First-principles data

According to r2SCAN, an In atom (bonded to 7 O; to 6 O without the defect; 2.65 Å from the defect) at interstitial H (charge -1; as a hydroxyl; nearest metals Zn at 2.5 Å, Zn at 2.6 Å, In at 2.6 Å, In at 2.8 Å and Ga at 2.9 Å) in InGaZnO4 in the amorphous state (remark: such values missed their lab check, which had only other elements; a learned potential made the glass; metals trap two of the electrons, and in HSE06 such forms are almost never as stable as charge +1; includes a lasting rearrangement of the glass) has a quadrupole coupling C_Q of ¹¹⁵In of 103 MHz and a field-gradient asymmetry η of 0.47.

According to TASK, near-interface O vacancy in GeO2/Ge(001) (4.9 Å deep in the a-GeO2 layer measured from interface 2, bonded to 2 Ge) (remark: one site in one model; a metastable level in HSE06; the same calculation in HSE06 missed its lab check) has a transition level above valence band of Ge (0/-1) of 0.73 eV and a transition level above valence band of Ge (-1/-2) of 0.38 eV.

At the r2SCAN+rVV10//rev-vdW-DF2 level, adsorbed NH3 on Mo(110) with preadsorbed F at 10.7 atoms/nm² (simulation cell of 1.12 nm² in the surface plane) (remark: the same calculation in rev-vdW-DF2 missed its lab check on clean surfaces; the layer has a lower arrangement that the search missed) shows an adsorption energy (negative if bound) of -1.34 eV and a change in adsorption energy from the clean surface (positive if weaker) of -0.13 eV.

According to harmonic transition-state theory on optB88-vdW//rev-vdW-DF2, the surface reaction RuOF4(ads) + Zn(ads) → RuOF3(ads) + ZnF(ads) on Ru(0001) (remark: the same calculation in rev-vdW-DF2 missed its lab check on barriers; the saddle is only one stage's, and another may be higher; DFT didn't follow the whole path) has a log10 of the forward rate constant in s⁻¹ (200 °C, per site at unit coverages) of 13.0, a log10 of the forward rate constant in s⁻¹ (300 °C, per site at unit coverages) of 13.0, a log10 of the forward rate constant in s⁻¹ (400 °C, per site at unit coverages) of 13.0 and a log10 of the backward rate constant in s⁻¹ (300 °C, per site at unit coverages) of 6.5.

At the PBEsol level, a 5-atom Ta cluster on α-cristobalite SiO2(101) with 4.9 single silanols per nm² (unreacted with the surface) (remark: the same calculation in r2SCAN+rVV10 missed its lab check; may include a change of the surface itself; rests on an intact structure that is metastable against reacting with the surface; the flat form may be barely stable, or a saddle; the flat form isn't level) shows an energy of the heaped or upright form less the flat-lying form of -2.84 eV.

According to LDA on r2SCAN+rVV10 geometries, a shorted capacitor of tetragonal (P4mm) PbTiO3 (001) between Cr(001) electrodes (17 cation planes thick, ending in TiO2, bcc Cr strained to fit the film, abrupt single-domain model) (remark: the same calculation in r2SCAN+rVV10 missed its lab check; carriers spilled into the film in r2SCAN+rVV10, so barriers and fields reflect a pinned band edge, not the interface; includes any change in the interface's bonding) has a change in the electron barrier on polarization switching (pointing away from the electrode minus toward it) of 0.44 eV.

According to HSE06, Cd on In's site in bixbyite In2O3 (space group Ia-3) (in its lowest form at each charge) (remark: the supercell may bias an open shell's anisotropy; not checked against measurements) has a transition level above the valence band top at a hydrostatic volume change of -1.5% (0/-1) of 0.913 eV, a transition level above the valence band top at a hydrostatic volume change of +1.5% (0/-1) of 0.861 eV, a transition level above the valence band top at -2% biaxial strain in the (001) plane in the most favourable orientation (0/-1) of 0.890 eV, a transition level above the valence band top at +2% biaxial strain in the (001) plane in the most favourable orientation (0/-1) of 0.839 eV, a transition level above the valence band top at -1% strain under uniaxial stress along [110] in the most favourable orientation (0/-1) of 0.897 eV and a transition level above the valence band top at +1% strain under uniaxial stress along [110] in the most favourable orientation (0/-1) of 0.887 eV.

At the HSE06 on r2SCAN geometries level, Na interstitial in a-ZrO2 (defect charge +1, ensemble average over cells) (remark: not checked against measurements; a learned potential made the glass; a lower path may be missing) shows a barrier to migrate 10 Å from its lowest site of 3.03 eV.

At the B2GP-PLYP-D3(BJ)//ωB97X-D3(BJ) level, the gas-phase ion-pair formation e⁻ + Ru(allyl)2(CO) → Ru(allyl)2⁻ + CO⁺ + e⁻ (remark: not checked against measurements) shows a thermochemical threshold energy at 0 K of 14.95 eV.

At the scalar-relativistic PBE0 level, a pair of neutral O and Mo atoms in vacuum (lowest-energy electronic solution found, classical scattering integral over the repulsive part of the pair potential, energy as E_CM) (remark: not checked against measurements) shows a momentum-transfer cross section (at 100 eV) of 2.48 Å², a momentum-transfer cross section (at 300 eV) of 1.57 Å², a momentum-transfer cross section (at 1000 eV) of 0.796 Å² and a momentum-transfer cross section (at 3000 eV) of 0.359 Å².

At the detailed balance with unit sticking on rev-vdW-DF2 level, Al(CH3)2F adspecies on the Al termination of Al3Ti(110) (remark: this method missed its lab check on binding energies; some starts fell apart, so it may be short-lived) shows a log10 of the desorption rate constant in s⁻¹ (200 °C) of 4.0, a log10 of the desorption rate constant in s⁻¹ (300 °C) of 6.3 and a log10 of the desorption rate constant in s⁻¹ (400 °C) of 7.9.

At the HSE06 (partly with r2SCAN force constants) + T-matrix and Boltzmann transport level, substitutional P on the O site in magnesia (space group Fm-3m, cubic) (neutral charge state with 1 unpaired electron) (remark: the same calculation in r2SCAN missed its lab check; leaves out scattering by the defect's spin or reorientation; the change in the bonds probably reaches beyond the atoms calculated) shows a lattice thermal conductivity at 300 K (1e17 defects/cm³) of 54.8 W/(m K), a lattice thermal conductivity at 300 K (1e18 defects/cm³) of 54.4 W/(m K), a lattice thermal conductivity at 300 K (1e19 defects/cm³) of 50.6 W/(m K), a lattice thermal conductivity at 300 K (1e20 defects/cm³) of 34.8 W/(m K) and a lattice thermal conductivity at 300 K (1e21 defects/cm³) of 14.1 W/(m K).

According to r2SCAN+rVV10, a 2-atom Ti cluster on Si(111), with one CH3 on each top Si atom (lowest flat-lying form) (remark: may include a change of the surface itself; an atom lies within the surface; the flat form isn't level) has a shortest Ti-Ti distance within the cluster of 2.66 Å, a shortest distance to a surface H atom of 2.00 Å, a net Hirshfeld spin moment on the cluster of 1.1 μB and an adhesion energy against the free cluster frozen in this shape (positive if bound) of 2.06 eV.

At the PBEsol ΔSCF on r2SCAN+rVV10 geometries level, a surface Ti atom (bonded to 5 N, and to S of the adsorbate; 0.1 Å below the adsorbate-free surface's top heavy atom) beside intact adsorbed thiophene on clean TiN(100) surface (θ = 0.86 nm⁻²) (remark: its lab check passed, but had no case like this) shows a core-level Ti 2p3/2 binding-energy shift (relative to the substrate's own line) of 0.06 eV.

At the r2SCAN-D4//ωB97X-D3(BJ) level, the dissociation of MoBr(CO) into Mo(CO) and Br in the gas phase (remark: not checked against measurements) shows a bond dissociation energy at 0 K of 4.22 eV.

According to LDA on r2SCAN+rVV10 geometries, free-standing TiO2 in the rutile structure (P42/mnm, (001) slab, thickness = 10 cation layers) (2×2 lateral supercell (A = 84 Å²), top and bottom surfaces each carrying 2 H2O) (remark: the same calculation in r2SCAN+rVV10 missed its lab check) has a surface energy (mean of both faces, relative to the crystal and free H2O at 0 K) of 1.0 J/m2 and an energy change from the bare film (per H2O taken up, negative if favorable) of -1.551 eV.

At the r2SCAN molecular dynamics level, one impact of a neutral 25 eV H atom on HfO2(-111) (monoclinic, clean surface) (incident along the normal, aimed at a point 0.1 Å from the highest Hf atom, on a line that passes 1.69 Å from O at the top and 0.10 Å from Hf 0.9 Å below the top, slab at 0 K) (remark: one trajectory, not a mean) shows a greatest depth of the H (below the host's highest atom, negative above it) of 0.07 Å, a closest approach of the projectile to any Hf atom of 0.84 Å, a closest approach of the projectile to any O atom of 1.58 Å, a greatest recoil energy of any of the slab's O atoms of 0.07 eV and a greatest recoil energy of any of the slab's Hf atoms of 0.55 eV.

At the transition-state theory on r2SCAN+rVV10 level, the reaction Ru(EtCp)2 → Ru(EtCp)* + EtCp* (Ru(EtCp)2 = bis(ethylcyclopentadienyl)ruthenium) at a full inhibitor layer of benzenethiol (bound by PhSH → C6H5S* + ½ H2; 5.4 per nm²), less one molecule per cell, on bare Cu(111) (1.48 nm² cell, gas at 10 Pa) (remark: not checked against measurements; a surface atom is drawn up, over an unknown barrier; from a constrained structure, not a true saddle; with estimated vibrations) shows a log10 of the prefactor of the reaction from the adsorbed state in s⁻¹ (250 °C) of 13.9 and a log10 of the rate constant of the reaction from the adsorbed state in s⁻¹ (250 °C) of -23.6.

At the a collision-limit estimate on ωB97M(2)//PBE0-D3(BJ) level, the gas-phase reaction Ru(CO)4(NH3) → Ru(CO)4 + NH3 (remark: not checked against measurements) shows a log10 of an upper bound on the high-pressure rate constant in s⁻¹ (200 °C) of 7.5, a log10 of an upper bound on the high-pressure rate constant in s⁻¹ (300 °C) of 9.3 and a log10 of an upper bound on the high-pressure rate constant in s⁻¹ (400 °C) of 10.6.

According to HSE06, F interstitial in an amorphous Ga-Zn mixed oxide (Ga:Zn = 1:2 by moles of metal) (fluoride site in the -1 state, F bound to 2 Zn (2.03, 2.16 Å), E_F at the CB edge, ref. ½F2) (remark: a learned potential made the glass; not checked against measurements; one site in one model) has a formation energy (charge -1) of -3.18 eV.

According to harmonic transition-state theory on RPBE//rev-vdW-DF2, the reaction AlH(EtCp)* → AlH* + (EtCp)* on Al/Ni-terminated NiAl(110) has a log10 of the forward rate constant in s⁻¹ (200 °C) of -1.9, a log10 of the forward rate constant in s⁻¹ (300 °C) of 0.7, a log10 of the forward rate constant in s⁻¹ (400 °C) of 2.6 and a log10 of the backward rate constant in s⁻¹ (300 °C, per site at unit coverages) of 8.2.

At the B2GP-PLYP-D3(BJ)//ωB97X-D3(BJ) level, gaseous [CuBr]2 (name: copper monobromide dimer) (remark: not checked against measurements) shows an adiabatic ionization energy of 8.74 eV, a vertical electron affinity of 0.70 eV, an adiabatic electron affinity (the anion is rearranged) of 1.53 eV and an anion vertical detachment energy (the anion is rearranged) of 2.30 eV.

According to scalar-relativistic LDA, an isolated pair of neutral Co and Os atoms (lowest electronic state found, classical scattering by the repulsive part of the potential, by centre-of-mass energy) (remark: not checked against measurements) has a momentum-transfer cross section (at 100 eV) of 3.91 Å², a momentum-transfer cross section (at 300 eV) of 2.64 Å², a momentum-transfer cross section (at 1000 eV) of 1.56 Å² and a momentum-transfer cross section (at 3000 eV) of 0.880 Å².

At the optB88-vdW//r2SCAN+rVV10 level, the reaction O-H* + MoCp2H2 → O-MoH(C5H5)2* + H2 (MoCp2H2 = bis(cyclopentadienyl)dihydridomolybdenum) on amorphous Al2O3 with 7.2×10¹⁴ OH/cm² (lateral cell area: 1.11 nm²) (remark: not checked against measurements; one patch of a glass that a learned potential made; the slab has a lower form) shows a reaction energy (from the separated reactants to the separated products) of -0.42 eV.

According to DD-PBE0, O interstitial in an amorphous Ga-Zn mixed oxide (Ga:Zn = 1:1 by moles of metal) (at a site where it rests at charge 0 as a peroxide ion, with O bonded to Zn at 1.99 Å, Ga at 2.01 Å, and O bonded to Ga at 1.89 Å, Fermi level at the conduction band minimum, against ½O2) (remark: a learned potential made the glass; not checked against measurements, and a related check on crystals missed; one site in one model) has a formation energy (charge 0) of 1.02 eV.

According to ωB97X-D3(BJ), the gas-phase reaction Si(CH3)3(NHSi(CH3)3) + B(OH)(OSiH3)2 → Si(CH3)3(OB(OSiH3)2) + Si(CH3)3(NH2) (second reactant: a molecular model of boron's hydroxyl; surface modeled: silica) has a reaction entropy at 298 K and 1 bar of 6.6 J/(mol K) and a zero-point contribution to the reaction enthalpy of -1.7 kJ/mol.

According to HSE06, substitutional Pb on the Ga site in wurtzite gallium(III) nitride (space group P63mc, hexagonal) (net spin moment: 1 μB for charge 0, 0 μB for charge -1) (remark: such values missed their lab check) has an emission width at 0 K (hole capture at charge -1) of 0.44 eV.

At the transition-state theory on r2SCAN+rVV10 level, the reaction [C5H9O2]* + Ru(tmm)(CO)3 → [C5H9O2]Ru(tmm)(CO)2* + CO (Ru(tmm)(CO)3 = tricarbonyl(trimethylenemethane)ruthenium) at a full inhibitor layer of pivalic acid (bound by tBuCOOH + NH2* → C5H9O2* + NH3; 3.4 per nm²) on amorphous Si3N4 surface with 4.3 NH2 nm⁻² and 4.3 NH nm⁻² (1.16 nm² surface unit cell, gas-phase pressure of 10 Pa) (remark: not checked against measurements; a higher saddle may lie on the way; an unconfirmed saddle; its edge-sharing tetrahedra may be unusually reactive; one patch of a glass that a learned potential made; the slab has a lower form; with estimated vibrations) shows a log10 of the prefactor of the reaction from the adsorbed state in s⁻¹ (250 °C) of 13.5.

At the RPBE level, substitutional Cu at the Al site of the Σ5 (310)[001] symmetric tilt grain boundary in CsCl-type RhAl (areal solute density 1/0.84 nm⁻²) (remark: not checked against measurements) shows a Rice-Wang change in the work of separation per solute atom (negative if embrittling) (solute at its most stable site on either fracture surface) of 0.39 eV.

According to ωB97X-D3(BJ), gaseous Co(CO)3(NO)⁻ (doublet, anion of: tricarbonyl(nitrosyl)cobalt) has a zero-point energy of 0.816 eV.

At the LC-ωPBE-D3(BJ)/SMD//B3LYP-D4 level, the aqueous oxidation of the Si-Si bond of Si(OSiH3)3-SiH3 (a cluster model of silicon under its native oxide) by H2O2 (3 further explicit waters, etchant at 1 mol/L, one-step oxidation) (remark: this method missed its lab check) shows a Gibbs energy barrier at 25 °C (largest rise from the reactants or any minimum reached first) of 134.7 kJ/mol and a log10 of the Eyring rate per bond in s⁻¹ (25 °C, 1 mol/L of etchant) of -10.8.

At the r2SCAN level, substitutional N on the O site next to the Ga vacancy in monoclinic gallium(III) oxide (charge +3, at a 4-fold site of Ga and a 3-fold site of O, C1 but nearly Cs symmetry, local vibrational mode: the highest of 3) (remark: its lab check passed, but had no case like this; the defect's name may not fit its relaxed structure) shows a harmonic wavenumber of 1056 cm-1 and a harmonic wavenumber (¹⁵N in place of ¹⁴N at the defect's N) of 1030 cm-1.